First-principles data

We ran r2SCAN ΔSCF on r2SCAN+rVV10 geometries on an O atom (in C3H8AlO2; bonded to C and Al; accepting 2 H bonds from O) of the adsorbed product of the step O-AlMe(OiPr)* + H2O → O-Al(OH)(OiPr)* + CH4 (earlier: AlMe2(OiPr) monomer binds at O-H and loses Me as CH4) on hydroxylated h-La$_2$O$_3$(0001) with 10.0 OH nm⁻² (adsorbate coverage of 0.83 per nm²) (remark: not checked against measurements; one of several forms of this termination; the surface is metastable, as it has a lower form; the product may have lower forms) and found that its initial-state part of the O 1s shift (relative to O bonded to C and Al in gaseous AlMe2(OiPr)) is -0.57 eV.